Simulation summary

compound, symmetry, theory, ionization potential [eV]
Ca2Zr5N8 (20-1) surface, "C2/m, monoclinic", r²SCAN, 4.36
RbCu2VS4 (010) surface, "Ama2, orthorhombic", r²SCAN, 4.34